Calculated properties

compound; space group; method; average volume per atom [Å³ per atom]
MgZn3Te4; I-42m; r²SCAN+rVV10; 29.4
Mg3SeS2; P-3m1; r2SCAN; 18.6